First-principles data

At the DFT-r2SCAN level, tetragonal LaAuSb₂ (P4/nmm, No. 129) shows an average energy of a set of vacancies of 1.03 eV. At the DFT-r2SCAN level, tetragonal Ir₃Si (I4/mcm, No. 140) shows an average energy of a set of vacancies of 1.66 eV. At the DFT-r2SCAN level, hexagonal CaZn₂ (P6₃/mmc, No. 194) shows an average energy of a set of vacancies of 0.96 eV. At the DFT-r2SCAN level, monoclinic Fe₄Co₅Ge (C2/m, No. 12) shows an average energy of a set of vacancies of 1.41 eV. At the DFT-r2SCAN level, tetragonal Fe₃Co₄ (I4/mmm, No. 139) shows an average energy of a set of vacancies of 1.98 eV. According to r²SCAN+rVV10, cubic ZrBi (Fm3̄m, No. 225) has an average energy of a set of vacancies of -1.16 eV. At the DFT-r2SCAN level, monoclinic Ba₂Sr₅Ca₅ (C2/m, No. 12) shows an average energy of a set of vacancies of 1.02 eV. According to DFT-r2SCAN, orthorhombic Y₂NiGaGe₅ (Amm2, No. 38) has an average energy of a set of vacancies of 1.26 eV. According to DFT-r2SCAN, tetragonal Tc₅Si₃ (I4/mcm, No. 140) has an average energy of a set of vacancies of 0.73 eV. At the DFT-r2SCAN level, AcMgIn2 (Pnma) shows an average energy of a set of vacancies of 1.45 eV. According to DFT-r2SCAN, orthorhombic Hf₂Ni₃Si₄ (Cmce, No. 64) has an average energy of a set of vacancies of 1.49 eV. According to DFT-r2SCAN, Sc6Co16Si7 (Fm-3m) has an average energy of a set of vacancies of 1.81 eV. According to DFT-r2SCAN, cubic MgPd₆In (Fm3̄m, No. 225) has an average energy of a set of vacancies of 1.28 eV. At the DFT-r2SCAN level, cubic Ti₆PdZn (Pm3̄, No. 200) shows an average energy of a set of vacancies of 2.30 eV. According to DFT-r2SCAN, orthorhombic ZrCoSi (Pnma, No. 62) has an average energy of a set of vacancies of 2.58 eV. At the DFT-r2SCAN level, orthorhombic Mn₂Co (Imma, No. 74) shows an average energy of a set of vacancies of 1.43 eV. At the DFT-r2SCAN level, tetragonal LaNbSi (P4/nmm, No. 129) shows an average energy of a set of vacancies of 2.59 eV. At the r²SCAN+rVV10 level, orthorhombic LaSnBi (Cmcm, No. 63) shows an average energy of a set of vacancies of 1.71 eV. According to DFT-r2SCAN, tetragonal Os₃Pt (I4/mmm, No. 139) has an average energy of a set of vacancies of 1.71 eV. At the DFT-r2SCAN level, cubic V₆OsSi (Pm3̄, No. 200) shows an average energy of a set of vacancies of 3.05 eV. At the DFT-r2SCAN level, tetragonal CoNiSi₄ (P4/mmm, No. 123) shows an average energy of a set of vacancies of 1.94 eV. At the DFT-r2SCAN level, orthorhombic TiIrGe (Ima2, No. 46) shows an average energy of a set of vacancies of 0.15 eV. At the DFT-r2SCAN level, α-Zr (P63/mmc) shows an average energy of a set of vacancies of 2.31 eV. According to DFT-r2SCAN, D019 YAl₃ has an average energy of a set of vacancies of 1.65 eV.